r2SCAN+rVV10 run on InP2S6 [R3] finished: P–S nearest-neighbor distance = 2.01 Å, In–S nearest-neighbor distance = 2.64 Å
r²SCAN run on AuSb2O6 [P21/c] finished: bulk modulus B = 159 GPa
r2SCAN shifted to the HSE06 gap run on Li4ScOsO6 [C2] finished: direct-transition absorption onset at α = 1 × 10⁴ cm⁻¹ = 2.92 eV, calculated onset–gap separation (E_onset − E_gap) = 0.12 eV, direct-transition absorption onset at α = 10 × 10⁴ cm⁻¹ = 3.10 eV, direct-transition absorption coefficient α(589 nm) = 0.00 per μm, ideal PCE at 0.5 μm absorber thickness (direct transitions only) = 4.1 %
r²SCAN run on V2TaRbO8 [Pnma] finished: cohesive energy with SOC = 6.08 eV atom⁻¹